Simulation summary

Task: estimate the TASK result for interstitial H near the interface of Si3N4 on the polar faces of GaN (interface 1: Ga-face GaN(0001)/Si3N4, 2.3 Å into GaN, coordination: 1 N (q = +1), 2 Ga (q = -1)) (remark: one site in one model; the same calculation in HSE06 missed its lab check).
Answer: thermodynamic charge-state transition energy (+1/-1) from the valence band top of GaN 2.39 eV

Task: estimate the r2SCAN result for an O interstitial near where Al2O3 meets the (0001) face of GaN (0.2 Å into the amorphous Al2O3 from interface 2, the N face, (000-1), of GaN against Al2O3, bonded to 3 Al at charge 0, bonded to 4 Al at charge -2) (remark: one site in one model; the defect moves or rebonds away from this site; its depth differs with its charge; the same calculation in HSE06 missed its lab check).
Answer: thermodynamic charge-state transition energy (0/-2) from the valence band top of GaN 1.34 eV

Q: What does TASK give for near-interface N vacancy in HfO2/GaN(0001) (1.5 Å inside GaN from its Ga-polar (0001) interface with HfO2 (interface 1), bonded to 4 Ga) (remark: one site in one model; one charge is only metastable; the defect moves or rebonds away from this site; includes a wider rearrangement of the stack; the same calculation in HSE06 missed its lab check)?
A: The thermodynamic charge-state transition energy (+1/0) from the valence band top of GaN is 4.51 eV and the thermodynamic charge-state transition energy (+1/-1) from the valence band top of GaN is 3.35 eV.

Task: estimate the TASK result for a missing oxygen atom with 2 added hydrogen atoms near the GaN(1-100)/SiO2 interface (0.7 Å into the a-SiO2 from interface 1) (remark: one site in one model; one charge is only metastable; the passivant doesn't stay bonded at the defect; includes a wider rearrangement of the stack; the same calculation in HSE06 missed its lab check).
Answer: thermodynamic charge-state transition energy (+4/+2) from the valence band top of GaN -1.10 eV and thermodynamic charge-state transition energy (+3/+2) from the valence band top of GaN -3.17 eV

Q: What does TASK give for a Ga vacancy with added 3 H near the interface of pseudomorphic Al0.25Ga0.75N on GaN(0001) (4.2 Å into the Al0.25Ga0.75N from interface 1, the Ga face, (0001), of GaN against Al0.25Ga0.75N) (remark: one site in one model; one charge is only metastable; the same calculation in HSE06 missed its lab check)?
A: The thermodynamic charge-state transition energy (+1/0) from the valence band top of GaN is -0.01 eV.

Task: estimate the HISS result for vacant Ga site near the interface of pseudomorphic Al0.5Ga0.5N on GaN(0001) (3.5 Å into the Al0.5Ga0.5N from interface 2, the N-face (000-1) of GaN against Al0.5Ga0.5N, site bonded to 4 N) (remark: one site in one model; a metastable level in HSE06; the defect moves or rebonds away from this site; the same calculation in HSE06 missed its lab check).
Answer: thermodynamic charge-state transition energy (+3/+2) from the valence band top of GaN 1.18 eV

Q: What does TASK give for an N vacancy near the interface of Al2SiO5 on GaN(0001) (1.5 Å into the GaN from interface 1, the Ga face, (0001), of GaN against Al2SiO5) (remark: one site in one model; a metastable level in HSE06; the defect moves or rebonds away from this site; includes a wider rearrangement of the stack; the same calculation in HSE06 missed its lab check)?
A: The thermodynamic charge-state transition energy (+3/+2) from the valence band top of GaN is 2.18 eV and the thermodynamic charge-state transition energy (+2/+1) from the valence band top of GaN is 2.05 eV.